First-principles data

At the DFT-r2SCAN level, CsBC2F8 (P2_1/m, #11) shows a rate of change of the band gap with pressure of 262 meV/GPa, a calculated volume deformation potential of the band gap aV of -3.50 eV, a calculated direct band gap deformation potential ∂Eg,dir/∂ln V of -4.04 eV and a bulk modulus −V(∂P/∂V) of 13.3 GPa.

According to DFT-r2SCAN, Ag3CuSe2 (Ibam, #72) has a rate of change of the band gap with pressure of -245 meV/GPa, a calculated volume deformation potential of the band gap aV of 7.14 eV, a calculated direct band gap deformation potential ∂Eg,dir/∂ln V of 10.0 eV and a bulk modulus −V(∂P/∂V) of 29.1 GPa.

According to r2SCAN+rVV10, BiInS3 (Pnma, #62) has a rate of change of the band gap with pressure of -49.2 meV/GPa, a calculated volume deformation potential of the band gap aV of 2.12 eV, a calculated direct band gap deformation potential ∂Eg,dir/∂ln V of 1.85 eV and a bulk modulus −V(∂P/∂V) of 43.1 GPa.

According to r2SCAN+U+rVV10, V3OF11 (Pc, #7) has a rate of change of the band gap with pressure of -59.7 meV/GPa, a calculated volume deformation potential of the band gap aV of 1.48 eV, a calculated direct band gap deformation potential ∂Eg,dir/∂ln V of 1.20 eV, a normalized volume derivative of the magnetic moment, (V/M)(dM/dV) of 0.03 and a bulk modulus −V(∂P/∂V) of 24.8 GPa.

According to r2SCAN+rVV10, (NH4)4P2O7 (C2/c, #15) has a rate of change of the band gap with pressure of 106 meV/GPa, a calculated volume deformation potential of the band gap aV of -4.40 eV, a calculated direct band gap deformation potential ∂Eg,dir/∂ln V of -5.14 eV and a bulk modulus −V(∂P/∂V) of 41.5 GPa.

At the r2SCAN+U level, elpasolite Cs2KCrF6 shows a rate of change of the band gap with pressure of 29.7 meV/GPa, a calculated volume deformation potential of the band gap aV of -1.21 eV, a calculated direct band gap deformation potential ∂Eg,dir/∂ln V of -1.21 eV, a normalized volume derivative of the magnetic moment, (V/M)(dM/dV) of 0.02 and a bulk modulus −V(∂P/∂V) of 40.9 GPa.

According to r2SCAN+rVV10, Ba4PdP2 (I-42d, #122) has a rate of change of the band gap with pressure of -47.1 meV/GPa, a calculated volume deformation potential of the band gap aV of 1.60 eV, a calculated direct band gap deformation potential ∂Eg,dir/∂ln V of 1.62 eV and a bulk modulus −V(∂P/∂V) of 34.0 GPa.

According to r2SCAN+rVV10, C36H34N2NiO6 (P-1, #2) has a rate of change of the band gap with pressure of -27.6 meV/GPa, a calculated volume deformation potential of the band gap aV of 0.36 eV, a calculated direct band gap deformation potential ∂Eg,dir/∂ln V of 0.89 eV and a bulk modulus −V(∂P/∂V) of 13.0 GPa.

At the DFT-r2SCAN level, Ba2PtO4 (I4_1/acd, #142) shows a rate of change of the band gap with pressure of 10.4 meV/GPa, a calculated volume deformation potential of the band gap aV of -1.20 eV and a calculated direct band gap deformation potential ∂Eg,dir/∂ln V of -1.20 eV.

At the DFT-r2SCAN level, alpha-MgAgSb shows a rate of change of the band gap with pressure of 38.1 meV/GPa, a calculated volume deformation potential of the band gap aV of -2.39 eV, a calculated direct band gap deformation potential ∂Eg,dir/∂ln V of -2.61 eV and a bulk modulus −V(∂P/∂V) of 62.7 GPa.

According to r2SCAN+rVV10, C11H14O4 (P21) has a rate of change of the band gap with pressure of -45.7 meV/GPa, a calculated volume deformation potential of the band gap aV of 0.78 eV, a calculated direct band gap deformation potential ∂Eg,dir/∂ln V of 0.62 eV and a bulk modulus −V(∂P/∂V) of 17.1 GPa.

At the DFT-r2SCAN level, wolframite-type ScNbO4 shows a rate of change of the band gap with pressure of 9.0 meV/GPa, a calculated volume deformation potential of the band gap aV of -1.60 eV, a calculated direct band gap deformation potential ∂Eg,dir/∂ln V of -4.20 eV and a bulk modulus −V(∂P/∂V) of 177 GPa.